Computed values

r2SCAN, of the electrons alone, at long wavelengths predicts that CsZnTaTe4 (space group I-4) has a refractive index of 2.411 and an optical anisotropy Δn of 0.261.
hybrid DFT (HSE06) predicts that K2NaNb2O2(PO4)3 (space group Cc) has a calculated band gap of 3.13 eV.
r2SCAN+rVV10 predicts that KLuCdPo3 (space group Cmcm) has an average volume per atom of 35.0 Å³ per atom.
r2SCAN+rVV10 predicts that Li3BaCd2P3 (space group R3m) has a formation energy of -0.77 eV per atom.
DFT (r2SCAN) gives CsInCl2F2 (space group P4/mmm) a formation energy of -2.35 eV per atom.
DFT (r2SCAN) gives Lu2Ni (space group I4/mcm) a formation energy of -0.24 eV per atom.
DFT (r2SCAN) predicts that HfMoSi (space group F-43m) has a total solar absorptance of a smooth, flat surface of 30 %, a plasmonic FOM (−Re ε/Im ε) at 633 nm of 1.21 and a reflectance R at λ = 633 nm of 79 %.
r2SCAN+rVV10 predicts that MgAl2Te2Se2 (space group R-3m) has a m_h* along the heaviest direction of 22.93 m_0, a VB1–VB2 splitting at the VBM of 0.00 eV, a minimum energy separation to the next conduction band for states near the CBM of 0.19 eV, a smallest energy separation to the next band among states near the valence band maximum of 0.00 eV and a conduction-band complexity factor of 8.7.